r2SCAN+rVV10 gives a gain peak (mostly the antisymmetric N-H stretch of weakly hydrogen-bonded NH2 bonded to Hf and Si; the lower in wavenumber of 2 such) in the infrared difference spectrum (after less before, reacting groups only, field normal to the surface, 20 cm-1 line width) of the step N-HfCl2(NH2)* + NH3 → N-HfCl(NH2)2* + HCl (earlier: HfCl4 binds at N-H and loses Cl as HCl, then NH3 replaces the grafted group's Cl with NH2, releasing HCl) on (0001) surface of β-Si$_3$N$_4$ bearing 6.0 NH$_2$ and 6.0 NH per square nanometer (1.5 nm² cell) (remark: not checked against measurements; the product may have lower forms) a gain in integrated IR intensity per cell, taken as that of one line of matching height of 5.4 km/mol.